At the HSE06 on r2SCAN geometries level, Ge-doped GaN (P63mc, 2.78% of Ga sites substituted, 1.2×10²¹ cm⁻³) (periodic dopants in charge state q = 0, undoped lattice parameters from r2SCAN, w/o SOC) (remark: not checked against measurements) shows a Fermi level position above the CBM (pristine host, same electron density, compensating jellium) of 1.370 eV.

According to HSE06 on r2SCAN geometries, Ti-doped ZnO (P63mc, 6.25% of Zn sites substituted, 2.6×10²¹ cm⁻³) (periodic dopants in charge state q = 0, undoped lattice parameters from r2SCAN, w/o SOC) (remark: not checked against measurements) has a Fermi level position above the CBM (pristine host, same electron density, compensating jellium) of 1.854 eV.

According to TASK on r2SCAN geometries, SiGe (F-43m) with Sb replacing 3.7% of the Ge atoms (8.7×10²⁰ cm⁻³) (ordered alloy, neutral dopants in a periodic supercell, undoped r2SCAN lattice parameters, without SOC) (remark: not checked against measurements) has a Fermi level position above the CBM (pristine host, same electron density, compensating jellium) of 0.263 eV.

According to LAK on r2SCAN geometries, InP (F-43m) with Se replacing 3.7% of the P atoms (7.3×10²⁰ cm⁻³) (ordered neutral dopants, r2SCAN+rVV10 lattice parameters of the pristine host, spin-orbit coupling neglected) (remark: not checked against measurements; the sampled k-points may miss some valleys) has a Fermi level position above the CBM (pristine host, same electron density, compensating jellium) of 0.838 eV.

At the TASK on r2SCAN geometries level, β-Ga2O3 (C2/m) with Si on 8.33% of the Ga sites (3.2×10²¹ cm⁻³) (periodic array of neutral dopants, site beside 4 O, at the undoped r2SCAN lattice, no spin-orbit coupling) (remark: not checked against measurements) shows a Fermi level position above the CBM (pristine host, same electron density, compensating jellium) of 1.837 eV.

At the TASK on r2SCAN geometries level, the 3C polytype of SiC (F-43m) with antimony substituting for 3.7% of the carbon at a dopant density of 1.8×10²¹ cm⁻³ (periodic dopants in charge state q = 0, undoped lattice parameters from r2SCAN, w/o SOC) (remark: not checked against measurements) shows a Fermi level position above the CBM (pristine host, same electron density, compensating jellium) of 0.766 eV.

According to r2SCAN, InGaZnO4 (R3m) with Hf on 4% of the Ga sites (4.9×10²⁰ cm⁻³) (crystal with Ga and Zn in separate layers, periodic array of neutral dopants, at the undoped r2SCAN lattice, no spin-orbit coupling) (remark: not checked against measurements) has an E$_F$ relative to the CB edge (undoped host, rigid bands, equal number of added electrons) of 0.788 eV and a DOS at the Fermi level in the rigid-band approximation (undoped host, same electron density) of 1.1e+21 per eV per cm³.

At the TASK on r2SCAN geometries level, InGaZnO$_4$ (R3m) containing 3.1×10²¹ cm⁻³ of Ge_In defects (25% of In sites) (host crystal with unmixed Ga and Zn layers at its undoped r2SCAN lattice constants, regularly spaced neutral dopants, without spin-orbit effects) (remark: not checked against measurements) shows a Fermi level position above the CBM (pristine host, same electron density, compensating jellium) of 1.933 eV.